| crystal | space group | functional | remark | result |
|---|---|---|---|---|
| ClSeZr | P-1, No. 2 | r2SCAN+rVV10 | - | maximum local moment m_max 0.24 Bohr magnetons; net magnetization 0.00 T; magnitude of the spin polarization at the Fermi level 0.0 %; energetic preference for ferromagnetism over the lowest-lying alternative ordering -14 meV per magnetic atom |
| CaLaV2O6 | P21 | r2SCAN+U | - | maximum local moment m_max 1.40 Bohr magnetons; net magnetization 0.00 T; energetic preference for ferromagnetism over the lowest-lying alternative ordering -1 meV per magnetic atom |
| CaCo3Si2 | Imma, No. 74 | r2SCAN meta-GGA | - | maximum local moment m_max 0.94 Bohr magnetons; net magnetization 0.00 T; magnitude of the spin polarization at the Fermi level 0.0 %; energetic preference for ferromagnetism over the lowest-lying alternative ordering -25 meV per magnetic atom |
| LiNiOF | P4/nmm | r2SCAN+U | - | maximum local moment m_max 1.66 Bohr magnetons; net magnetization 0.00 T; energetic preference for ferromagnetism over the lowest-lying alternative ordering -98 meV per magnetic atom |
| MnNi3Be4 | R-3m | r2SCAN+rVV10 | - | maximum local moment m_max 2.99 Bohr magnetons; net magnetization 0.00 T; magnitude of the spin polarization at the Fermi level 0.0 %; energetic preference for ferromagnetism over the lowest-lying alternative ordering -17 meV per magnetic atom |
| Co2MgSi3Zr2 | Cmcm, No. 63 | r2SCAN meta-GGA | - | maximum local moment m_max 0.93 Bohr magnetons; net magnetization 0.00 T; magnitude of the spin polarization at the Fermi level 0.0 %; energetic preference for ferromagnetism over the lowest-lying alternative ordering -17 meV per magnetic atom |
| NiPd2Zn | P4/mmm, No. 123 | r2SCAN meta-GGA | - | maximum local moment m_max 0.84 Bohr magnetons; net magnetization 0.00 T; magnitude of the spin polarization at the Fermi level 0.0 %; energetic preference for ferromagnetism over the lowest-lying alternative ordering -24.4 meV per magnetic atom |
| Fe4Ni5As5 | I-4 | r2SCAN meta-GGA | - | maximum local moment m_max 3.27 Bohr magnetons; net magnetization 0.93 T; magnitude of the spin polarization at the Fermi level 45 %; energetic preference for ferromagnetism over the lowest-lying alternative ordering 28 meV per magnetic atom |
| AgCs2CuF6 | P4_2/mnm, No. 136 | r2SCAN meta-GGA | - | maximum local moment m_max 0.76 Bohr magnetons; net magnetization 0.00 T |
| F17K5O6V12 | P4/mmm, No. 123 | r2SCAN+U | - | maximum local moment m_max 2.25 Bohr magnetons; net magnetization 0.00 T |
| Co21Ir2B6 | Fm-3m | r2SCAN meta-GGA | the magnetic order is undecided | maximum local moment m_max 2.08 Bohr magnetons; net magnetization 1.31 T; magnitude of the spin polarization at the Fermi level 48 % |
| B2Co3Sc | P6/mmm, No. 191 | r2SCAN meta-GGA | - | maximum local moment m_max 0.54 Bohr magnetons; magnitude of the spin polarization at the Fermi level 3 % |